Computed values

compound; symmetry; system; theory; remark; result
triclinic Ta3WMo8; P1, triclinic; neutral vacancy on the tantalum sublattice (VTa) (site 1 of 3), supercell size: 24 atoms; HSE; -; density of states within about 0.4 eV of the Fermi level 0.516 states/eV per atom
tetragonal Sc4FeRuPd2; P4/mmm, tetragonal; -; SCAN; -; density of states within about 0.4 eV of the Fermi level 0.317 states/eV per atom
tetragonal MgTiRh4Zn2; P4/mmm, tetragonal; gallium-on-zinc substitution (GaZn) (site 1 of 2), substituted fraction x = 1/8; r²SCAN+SOC; -; density of states within about 0.4 eV of the Fermi level 0.351 states/eV per atom
SnSi3C2Ge2; Pm; neutral Sn-on-Si antisite (site 5 of 6), 32-atom cell; LDA; -; density of states within about 0.4 eV of the Fermi level 0.086 states/eV per atom
epsilon-Ti2N; -; niobium-on-titanium substitution (NbTi), substituted fraction x = 1/16; rev-vdW-DF2; -; density of states within about 0.4 eV of the Fermi level 0.516 states/eV per atom
orthorhombic V2MoB4; Immm, orthorhombic; gallium-on-boron substitution (Ga_B) (9-fold site), substituted fraction x = 1/20; LDA; -; density of states within about 0.4 eV of the Fermi level 0.433 states/eV per atom
Au4Ag3Bi; Pmma; -; HSE; doubtful; density of states within about 0.4 eV of the Fermi level 0.233 states/eV per atom
orthorhombic IrCuAl2; Cmme, orthorhombic; lead-on-iridium substitution (PbIr), dopant: Pb, 25%; GGA-PBEsol; -; density of states within about 0.4 eV of the Fermi level 0.307 states/eV per atom
SnTiNb2S8; C2; -; HSE06+D3(BJ); -; density of states within about 0.4 eV of the Fermi level 0.314 states/eV per atom
trigonal YIrZn; P31m, trigonal; -; r²SCAN+SOC; -; density of states within about 0.4 eV of the Fermi level 0.464 states/eV per atom
A15 V3Ir; Pm-3n, cubic; -; r²SCAN+rVV10; -; density of states within about 0.4 eV of the Fermi level 0.697 states/eV per atom
cubic Np3Se4; I-43d, cubic; -; GGA-PBEsol; -; "density of states within about 0.4 eV of the Fermi level 2.574 states/eV per atom; spin polarisation near the Fermi level 95.74 %; largest spin moment on one atom 3.766 μB"